{"formula": "Ti_4/ML-WS2 (ML = monolayer)", "case": "putative global minimum, unreacted with the surface", "xc": "r2SCAN+rVV10", "remark": "this method missed its lab check; the intact adatom is only metastable", "Eb/n relative to isolated adatoms (positive = attractive) [eV]": 1.24}
{"formula": "W_3 cluster on α-cristobalite SiO2(101) (4.9 Si-H/nm²)", "case": "putative global minimum, unreacted with the surface", "xc": "r2SCAN+rVV10", "remark": "this method missed its lab check; rests on an intact structure that is metastable against reacting with the surface", "Eb/n relative to isolated adatoms (positive = attractive) [eV]": 2.62, "dissociation energy for loss of one atom as an isolated adatom [eV]": 4.06, "energy per metal atom referenced to the bulk phase of the metal [eV]": 5.31, "cluster binding energy per atom with respect to atoms in vacuum (> 0 if bound) [eV]": 3.04}
{"formula": "4-atom Ti cluster on the β-Si3N4(10-10) surface terminated by 4.5 NH2 and 4.5 NH per nm²", "case": "putative global minimum, unreacted with the surface", "xc": "HSE06+D3(BJ)//r2SCAN+rVV10", "remark": "the same calculation in r2SCAN+rVV10 missed its lab check; may include a change of the surface itself; rests on an intact structure that is metastable against reacting with the surface", "Eb/n relative to isolated adatoms (positive = attractive) [eV]": 1.10}
{"formula": "5-atom Sn cluster on bare CoSi2(111), ending in a Si-Co-Si trilayer", "case": "putative global minimum, unreacted with the surface", "xc": "RPBE", "remark": "the same calculation in r2SCAN+rVV10 missed its lab check; a larger cell may hold a lower, longer shape", "Eb/n relative to isolated adatoms (positive = attractive) [eV]": -0.48, "dissociation energy for loss of one atom as an isolated adatom [eV]": -0.24, "cluster binding energy per atom with respect to atoms in vacuum (> 0 if bound) [eV]": 3.38, "E_frag (3 + 2 atoms, fragments adsorbed) [eV]": 0.56}